First-principles data

Rb4B9S9 (010) in P-1, terminated by Rb3S over S, from the bulk band edges by hybrid DFT (HSE06) → conduction band minimum below the vacuum level 1.1 eV
Sr3IrO6 (010) in P21/c, terminated by O over O and SrO, from the bulk band edges by DFT (r2SCAN) → conduction band minimum below the vacuum level 4.4 eV